Simulation summary

OFR2 run on B2 CoFe (Pm-3m) finished: largest atomic moment = 2.88 μB, magnetisation = 2.41 T, size of the spin polarisation at Fermi level = 54 %, lead of parallel spins over the best other order = 240.4 meV per magnetic atom; vs experiment: ordered moment = 3 μB (CuZn type, for Fe, ordered state), saturation magnetisation = 2.433 T (wairauite)